## H-terminated Si(100)-(2×1) (one H per dimer atom), etch step (*Si)2(*SiH)SiH + CF3(g) → (*Si)2(*SiH)Si• + CHF3(g) (CF3• taking H), 1.18 nm² cell
transition-state theory on r2SCAN+rVV10 results
remark: this method missed its lab check on barriers; semilocal DFT tends to lower or remove radicals' barriers
log10 of the forward rate per vacant site (s⁻¹) from the gas at a reactant partial pressure of 1 Torr and 25 °C: 4.5
log10 of the forward rate per vacant site (s⁻¹) from the gas at a reactant partial pressure of 1 Torr and 250 °C: 3.8
log10 of the forward rate per vacant site (s⁻¹) from the gas at a reactant partial pressure of 1 Torr and 600 °C: 3.6

## InAl7N8 (Cm), Pd on Al's site, an ordered alloy, on the 2a site with 4 N neighbours at a mean 1.91 Å
r2SCAN with HSE06 band edges results
remark: less sure for a partly filled d or f shell; an unsure finite-size correction; the host's gap may be too narrow
triple acceptor level (2−/3−) above Ev: 4.14 eV
triple acceptor level (2−/3−) below Ec: 0.39 eV

## 4H-carborundum, B-Sc pair (B_Si–Sc_Si), 4H polytype, charge -1, spin 1/2, on the hexagonal site of Si and the quasi-cubic site of Si, about Cs symmetry, nucleus: Si with 4 C at 1.87 to 1.90 Å, 1.88 Å from the atom with the most spin, mean of 2 alike
PBEsol on HSE06 geometries results
site spin magnetisation (Voronoi-cell integration): 0.006 electrons

## polar orthorhombic (Pca21) HfO2 with Y on 6.25% of the cation sites and compensating vacancies on 1.56% of the O sites, (111) film at -2% biaxial strain, one quasi-random Hf30Y2O63 cell, lowest unconstrained path found for polarization reversal in 32 formula units
PBEsol results
remark: not checked against measurements
polarisation switching barrier: 33.3 meV per formula unit

## Mn replacing Ti at the (113) twin boundary of C54-type TiSi₂, 2.79 solute atoms per nm², with a the shortest axis and c the longest
PBEsol + Landauer transport results
remark: the same calculation in r2SCAN missed its lab check on pure metals' clean boundaries; what a magnetic solute adds depends strongly on the functional; the functionals differ on the solute's moment; may not be converged; its magnetic state is unsure
specific resistance of the spin-up channel: 4.23 fΩ m²
AR_↓: 4.23 fΩ m²

## Be_Ta in a-Ta₇₅Si₂₅, mean over sites
r2SCAN results
remark: a learned potential made the glass
magnetic moment on Be: 0 μB
nearest-neighbour distance from Be: 2.33 Å

## amorphous mixed oxide of indium, gallium and zinc in the atomic proportions 1:3:2, O atom (bonded to 1 In and 3 Zn; to 1 In and 2 Zn without the defect; 2.93 Å from the defect) at interstitial H (charge -1; as a hydroxyl; nearest metals Ga at 2.3 Å, Zn at 2.5 Å, Zn at 3.0 Å, In at 3.2 Å and Zn at 3.4 Å)
LAK on r2SCAN geometries results
remark: such values missed their lab check; a learned potential made the glass; metals trap two of the electrons, and in HSE06 such forms are almost never as stable as charge +1
¹⁷O quadrupolar coupling constant C_Q: -2.61 MHz

## B4C (Cm), interstitial Pt
DD-RSH-CAM results
remark: a lower state may be missing; this method missed its lab check
highest stable charge state: 2 e
lowest stable charge state q: -2 e

## amorphous In-Zn oxide (In:Zn = 1:3), O atom (neighbours Zn at 1.94 Å (which has 4 O), Zn at 1.99 Å (4 O), Zn at 2.06 Å (4 O), Zn at 2.07 Å (4 O); 3.94 Å from the defect) at an O vacancy (charge 0; the missing O was bonded to 4 Zn; nearest metals Zn at 1.2 Å, Zn at 1.5 Å, Zn at 2.6 Å, Zn at 3.0 Å and Zn at 3.0 Å), 1 eV broadening, energy scale calibrated to ZnO's measured peak
r2SCAN with a full core hole results
remark: such values missed their lab check; a learned potential made the glass; it may ionize in a larger cell; includes a lasting rearrangement of the glass
X-ray absorption onset E_onset at the O K edge (0.25 Mb criterion): 531.80 eV
center of mass of the O K-edge XAS spectrum between 528 and 548 eV: 538.54 eV
position of the 1st of 3 absorption peaks at the O K edge: 536.7 eV
O K-edge absorption peak energy (2nd of 3 peaks): 539.0 eV
E_peak (O K-edge absorption, peak 3 of 3): 546.2 eV

## hexagonal germanium(IV) oxide, Hf-N pair (Hf_Ge–N_O), in its lowest form at each charge
HSE06 results
remark: not checked against measurements
relaxation volume of the defect with charge +1, electron chemical potential at the VBM: 12.2 Å³
Ω_rel for q = +1 with EF at the conduction-band minimum: 21.1 Å³

## MoO₂Cl₂ adsorbed on GaN(101̄0), with one F on each top Ga and one H on each top N, coverage 1.01 per nm², reacted: MoO2FCl2 (with F from the surface, on F and Ga)
HSE06-D3//r2SCAN+rVV10 results
remark: not checked against measurements; other products may be lower
reactive adsorption energy from the gas (negative if exothermic): -1.27 eV

## t-Hf₀.₅Zr₀.₅O₂ (space group P42/nmc) with 1.56% of the anion sites occupied by Se, stress-free, one quasi-random Hf16Zr16O63Se cell
LDA results
remark: the same calculation in r2SCAN+rVV10 missed its lab check; the tetragonal cell is distorted, and is tetragonal only on average
energy relative to the polar orthorhombic Pca2_1 phase: 49.9 meV per formula unit

## surface reaction Ta(CH₃O)₅* → Ta(CH₃O)₄* + CH₃O* on the N termination of ε-phase TaN(101̄1)
RPBE//rev-vdW-DF2 results
ETS − EIS, with the adsorbed reactant as initial state: 0.23 eV
transition-state energy referenced to the vapor-phase reactant: -1.83 eV

## Si at the Σ13 (431)[1̄11] symmetric tilt grain boundary in bcc W, one solute atom per 1.02 nm²
r2SCAN results
remark: this method missed its lab check
E_seg,min (from a bulk W substitutional site, negative if bound): -1.21 eV

## amorphous Ga-Zn oxide (Ga:Zn = 2:1), O atom (bonded to 2 Ga and 1 Zn at 1.82 to 2.04 Å), defect-free, quenched sample 6
r2SCAN with semicore states results
remark: such values missed their lab check; a learned potential made the glass
¹⁷O quadrupolar coupling constant C_Q: 5.11 MHz

## β-Si3N4(0001) with 6.0 NH2 and 6.0 NH per nm², reaction N-H* + FeCp2 → N-Fe(C5H5)* + CpH (first ligand exchange), 1.50 nm² cell
transition-state theory on HSE06-D3(BJ)//r2SCAN+rVV10 results
remark: r2SCAN+rVV10 missed its lab check on barriers; a spin crossing wasn't calculated; its electronic state is in doubt
base-10 logarithm of the rate constant (s⁻¹) at 100 °C, with the adsorbed state as the initial state: -19.7
base-10 logarithm of the rate constant (s⁻¹) at 200 °C, with the adsorbed state as the initial state: -12.6
base-10 logarithm of the rate constant (s⁻¹) at 300 °C, with the adsorbed state as the initial state: -8.0
base-10 logarithm of the rate constant (s⁻¹) at 400 °C, with the adsorbed state as the initial state: -4.8

## gaseous Zr(vinyl)4, name: tetravinylzirconium
binary-encounter-Bethe (BEB) theory on Hartree-Fock orbitals with an ωB97M-V threshold results
remark: not checked against measurements
Maxwellian-averaged ionization rate coefficient at an electron temperature of 2 eV: 8.7e-16 m³/s

## o-phase Hf₀.₅Zr₀.₅O₂(100) on an amorphous SiO₂ layer, O atom (bonded to 2 Zr at 2.12 to 2.29 Å and 2 Hf at 2.16 to 2.18 Å; 2.5 Å from the defect's centre; 5.2 Å into the orthorhombic Hf0.5Zr0.5O2 from the interface) at an O vacancy (charge 0; 4.5 Å into the orthorhombic Hf0.5Zr0.5O2 from the interface) in a stack
r2SCAN ΔSCF on HSE06 geometries results
remark: atoms' shifts narrowly missed their lab check; one small model of the interface; the alloy is an ordered stand-in
O 1s core-level shift vs. the average line in pristine orthorhombic Hf₀.₅Zr₀.₅O₂: 0.38 eV

## bare (101̄0)-oriented AlN substrate, etch step CCl4(g) → CCl3 (on 2 Al) + Cl (on 1 Al), where the CCl3 is held only through its Cl, with no bond from its C to the surface (CCl4 breaking its C-Cl bond), 0.93 nm² cell
RPBE//r2SCAN+rVV10 results
remark: not checked against measurements; a far lower form of the product probably exists
energy barrier for the reverse reaction: 0.23 eV

## HfZrO4 (Pc), Mg on Hf's site next to Ta on Hf's site, polar orthorhombic phase, Hf and Zr in alternate (001) planes, charge 0, spin 1/2, about C1 symmetry, nucleus: O with 1 Mg at 2.10 Å, 1 Hf at 2.27 Å and 1 Zr at 2.28 Å, with the most spin
HSE06 results
isotropic hyperfine parameter a for ¹⁷O: -47.9 MHz
¹⁷O dipolar hyperfine coupling T (A∥ = a_iso + 2T): -128 MHz
¹⁷O quadrupolar coupling constant CQ: -14.8 MHz
EFG asymmetry parameter η: 0.04
site spin magnetisation (Voronoi-cell integration): 0.871 electrons
spin-up minus spin-down s occupation in the atom's PAW sphere: 0.012 electrons

## interstitial H in amorphous In2O3 (in cells of 150 atoms), 150-atom sample no. 4
r2SCAN + transition-state theory results
remark: a learned potential made the glass; the activation energy is too high, to judge by measurements on In-Ga-Zn oxides
Arrhenius activation energy of the defect diffusivity (q = +1, 100–400 °C): 1.16 eV
lg(D0 / cm² s⁻¹), charge state +1, Arrhenius fit over 100–400 °C: -1.7

## zinc-blende GaP (F-43m), O on P's site next to interstitial H, charge +1, spin 1/2, about Cs symmetry, nucleus: H with 1 O at 0.99 Å, part of the defect, 2.19 Å from the atom with the most spin
DD-PBE0 on HSE06 geometries results
remark: this charge is never the stable one
isotropic ¹H HFCC a_iso: -7.35 MHz
¹H anisotropic hyperfine constant b (A∥ = a + 2b): 20.9 MHz
site spin magnetisation (Voronoi-cell integration): 0.235 electrons

## hydroxylated (101) surface of α-cristobalite SiO₂, 4.9 OH nm⁻², all single silanols, reaction O-H* + Fe(acac)3 → O-Fe(acac)2* + Hacac (first ligand exchange), 1.63 nm² cell
HSE06-D3(BJ)//r2SCAN+rVV10 results
remark: r2SCAN+rVV10 missed its lab check on barriers; a higher saddle may lie on the way; no saddle was found
activation barrier relative to the adsorbed state: 0.62 eV
effective energy barrier including the desorption step (largest climb from any state to any later state): 0.62 eV

## clean Ta(110), surface Ta atom (bonded to 10 Ta, and to 2 F of the adsorbate; 0.3 Å above the adsorbate-free surface's top heavy atom; one of 2 alike) beside reacted MoF6 (split into F4Mo (on Ta) and 2 × F (on Ta)), coverage 0.81 per nm²
r2SCAN+rVV10 results
remark: other products may be lower
minimum Ta–Ta bond length: 2.86 Å
largest bond length d(Ta–Ta): 3.44 Å
shortest surface–adsorbate Ta–F distance: 2.10 Å
d_max(Ta–F) to the adsorbate: 2.36 Å